DFT results

formula & case & method & remark & solute segregation energy, referenced to a substitutional site in bulk Mo (negative values favour segregation) [eV] \\
\hline
Ti-doped Σ13 (510)[001] symmetric tilt grain boundary in bcc Mo & on a Mo site at a distance of 3.0 Å from the grain boundary plane, 1 solute atom per 0.76 nm² of boundary & r2SCAN & this method missed its lab check & 0.17 \\